Computed values

r²SCAN+rVV10 gives As2 Cl6 O2 (space group C2/m) a volumetric mass density of 2.66 g/cm3, a decomposition energy (negative if stable) of 20 meV/atom and a cohesion energy of 2.79 eV/atom.
PBE gives hexagonal Ge₂Sb₂Te₅ (space group P-3m1) an average volume per atom of 31.2 Å³/atom.
DD-RSH-CAM with spin-orbit coupling predicts that Br3 Ca1 Tl1 (space group Pnma) has a calculated minimum direct energy gap less the fundamental gap with the dielectric-dependent range-separated hybrid DD-RSH-CAM of 0.06 eV.
r²SCAN+rVV10 predicts that ThAsTe (space group I4/mmm) has a total magnetic moment per atom of 0.00 μB per atom.
HSEsol predicts that K1 Mg1 P1 (space group P4/nmm) has a formation energy of -0.74 eV/atom.
PBE gives B2 Fe1 O6 V1 (space group R-3) a formation energy of -2.05 eV/atom.
r²SCAN predicts that Be1 H1 Ir1 La1 (space group P4/nmm) has a bulk modulus B0 of 76 GPa.
PBEsol+DMFT at 600 K gives Mn1 O6 Sr2 W1 (space group P2₁/c) a DMFT magnetic-ion character of the band-edge states (lesser of the two edge values, 0 if there is no gap or a broad band defines it) of 0.0 % and a DMFT lasting moment m averaged over the Mn sites of 4.8 Bohr magnetons.